Formula; Space group; System; Method; Remark; Result
tetragonal LaPtPb3; I4mm, No. 107; -; DFT (PBEsol); -; electronic DOS in a window of about ±0.2 eV centered on the Fermi energy 0.365 states/eV per atom
rhombohedral Zr2GaC; R3m, No. 160; -; hybrid DFT (HSE06); -; "electronic DOS in a window of about ±0.2 eV centered on the Fermi energy 0.238 states/eV per atom; mean Fermi speed 6.348 10⁵ m/s"
monoclinic HfWS2Se2; C2/m, No. 12; -; r²SCAN+rVV10; -; electronic DOS in a window of about ±0.2 eV centered on the Fermi energy 0.537 states/eV per atom
Zr2V3Ir; R-3m; -; hybrid DFT (HSE06); -; electronic DOS in a window of about ±0.2 eV centered on the Fermi energy 0.286 states/eV per atom
trigonal CuAsSe; P-3m1, No. 164; -; optB86b-vdW; -; electronic DOS in a window of about ±0.2 eV centered on the Fermi energy 0.308 states/eV per atom
tetragonal VRuPt2; P4/mmm, No. 123; on the lattice of VFePt2; optB88-vdW; -; "electronic DOS in a window of about ±0.2 eV centered on the Fermi energy 1.062 states/eV per atom; mean Fermi speed 2.941 10⁵ m/s"
rhombohedral Cd2HgCu2S5; R3m, No. 160; -; GAM; -; electronic DOS in a window of about ±0.2 eV centered on the Fermi energy 0.678 states/eV per atom
Ti4GeC2S; P-6m2; on the lattice of Hf4GeC2S; DFT-LDA; -; electronic DOS in a window of about ±0.2 eV centered on the Fermi energy 0.500 states/eV per atom
hexagonal NbPdGa; P63/mmc, No. 194; -; rSCAN; -; electronic DOS in a window of about ±0.2 eV centered on the Fermi energy 0.557 states/eV per atom
rhombohedral GaB3N3As; R3m, No. 160; on the lattice of AlB3N3As; BEEF-vdW; -; electronic DOS in a window of about ±0.2 eV centered on the Fermi energy 0.095 states/eV per atom
tetragonal Sn2Au4SbBi; I4/mmm, No. 139; -; DFT (PBEsol); doubtful; electronic DOS in a window of about ±0.2 eV centered on the Fermi energy 0.523 states/eV per atom
CdSe; Fm-3m; +2% biaxial strain in the (001) plane, other dimensions held; DFT (r2SCAN); -; "electronic DOS in a window of about ±0.2 eV centered on the Fermi energy 0.181 states/eV per atom; mean Fermi speed 3.016 10⁵ m/s; E_strain 7.778 meV/atom; half-trace of the in-plane stress tensor (compression negative) 2.880 GPa"
rhombohedral Hf5Ga2C3; R-3m, No. 166; at 4 GPa; r²SCAN+SOC; -; electronic DOS in a window of about ±0.2 eV centered on the Fermi energy 0.218 states/eV per atom
cubic NbW2; Fd-3m, No. 227; -; optB88-vdW; -; electronic DOS in a window of about ±0.2 eV centered on the Fermi energy 1.187 states/eV per atom
tetragonal SbSO; I4/mmm, No. 139; -; LDA (VWN); -; electronic DOS in a window of about ±0.2 eV centered on the Fermi energy 0.109 states/eV per atom
infinite-layer SrCuO2; P4/mmm; -; DFT (r2SCAN); -; "electronic DOS in a window of about ±0.2 eV centered on the Fermi energy 0.174 states/eV per atom; mean Fermi speed 6.893 10⁵ m/s"
tetragonal TiPtCu; P4/nmm, No. 129; on the lattice of TiPtAu; DFT (r2SCAN); -; "electronic DOS in a window of about ±0.2 eV centered on the Fermi energy 0.405 states/eV per atom; polarization-averaged intraband plasma energy 3.838 eV; in-plane Drude plasma frequency 4.192 eV; ωp ∥ c 3.010 eV; ρ0λ averaged over transport directions 16.76 10⁻¹⁶ Ω m²; ab-plane ρ × λ 14.31 10⁻¹⁶ Ω m²"
trigonal SrScZn2Ga2; P-3m1, No. 164; on the lattice of SrYZn2Ga2; DFT (r2SCAN); -; electronic DOS in a window of about ±0.2 eV centered on the Fermi energy 0.386 states/eV per atom
orthorhombic TiNb2C2; Immm, No. 71; -; HISS+SOC; -; electronic DOS in a window of about ±0.2 eV centered on the Fermi energy 0.280 states/eV per atom
L11 AuCu; -; -; hybrid DFT (HSE06); -; "electronic DOS in a window of about ±0.2 eV centered on the Fermi energy 0.245 states/eV per atom; mean Fermi speed 13.59 10⁵ m/s; ΔE relative to I41/amd 48.50 meV/atom"
rock-salt thorium mononitride; Fm-3m, No. 225; -; DFT (r2SCAN); -; "electronic DOS in a window of about ±0.2 eV centered on the Fermi energy 0.475 states/eV per atom; mean Fermi speed 7.289 10⁵ m/s; polycrystalline shear modulus in the Voigt-Reuss-Hill approximation 90.87 GPa; aggregate Young's modulus Y (VRH) 234.6 GPa; elastic constant C11 340.1 GPa; elastic constant C12 110.6 GPa"
orthorhombic ReRh2; Cmcm, No. 63; -; BEEF-vdW; -; electronic DOS in a window of about ±0.2 eV centered on the Fermi energy 0.692 states/eV per atom
LaGa2AlSb4; C2/m; -; DFT (r2SCAN); -; electronic DOS in a window of about ±0.2 eV centered on the Fermi energy 0.407 states/eV per atom
orthorhombic V4NiPd; Cmmm, No. 65; -1.5% biaxial strain in the (001) plane; rMS-RPBEl; -; electronic DOS in a window of about ±0.2 eV centered on the Fermi energy 0.994 states/eV per atom